DFT results

Y₈ZnAs₃Te₄ (R3̄m, #166), As-site Si (Si_As), substituted fraction x = 1/6
functional: r²SCAN
average DOS within approximately ±0.4 eV of the Fermi level: 0.401 states/eV per atom